Calculated properties

Formula & Space group & Functional & DOS within ~0.2 eV of E$_F$ [states/eV per atom] \\
\hline
cubic Ca$_3$Mg intermetallic & Pm$\bar{3}$m & HSE06 & 0.882 \\
HfReSi & P-62m & HSE06 & 0.211 \\